Simulation summary

Crystal	System	Functional	Remark	Infrared band strength per cell for out-of-plane polarisation [km/mol]
(101)-oriented alpha-cristobalite SiO2 with 4.9 Q3 Si-OH surface sites per nm²	band of the antisymmetric C-H stretch of CH3 bonded to N (the lower in wavenumber of 2 such; 4 modes per cell) at the reacting site after the step O-SiMe3* + SiH(NMe2)3 → O-SiH(NMe2)2* + SiMe3(NMe2) (earlier: SiMe3(NMe2) binds at O-H and loses NMe2 as HNMe2), 1.6 nm² cell	r2SCAN+rVV10	not checked against measurements; the product may have lower forms	55